non-crystalline InGaZnO4, Zn atom (bonded to 5 O; 3.68 Å from the defect) at an O vacancy holding one H (charge +1; as H on metal; the missing O was bonded to 3 In and 1 Zn; nearest metals In at 2.1 Å, In at 2.3 Å, In at 2.4 Å, Zn at 2.4 Å and Zn at 3.0 Å) by LAK on r2SCAN geometries (remark: such values missed their lab check; a learned potential made the glass) => ⁶⁷Zn quadrupole coupling constant (C_Q) 31.3 MHz